Computed values

With HSE06, we obtain for Zn on Si's site next to interstitial Fe in diamond cubic Si [Fd-3m] (charge 0, spin 2, about Cs symmetry, nucleus: Si with 4 Si at 2.36 to 2.41 Å and 1 Fe at 2.75 Å, 2.75 Å from the atom with the most spin) a net spin on the atom (in its Voronoi cell) of 0.026 electrons, a net s spin on the atom (in its PAW sphere) of 0.003 electrons, a net p spin on the atom (in its PAW sphere) of 0.013 electrons and a net d spin on the atom (in its PAW sphere) of 0.001 electrons.